HSE06+D3(BJ) run on an O vacancy near the interface of amorphous Al2O3 on monolayer MoS2, 2.6 Å into the amorphous Al2O3 from interface 2, at a site bonded to 3 Al (remark: one site in one model; this method missed its lab check) finished: vertical level above valence band of monolayer MoS2 (charge 0 to +1) = 0.60 eV, relaxation energy after the vertical transition (charge 0 to +1) = 1.46 eV, mass-weighted displacement ΔQ between the charge states (+1/0) = 2.7 amu^½ Å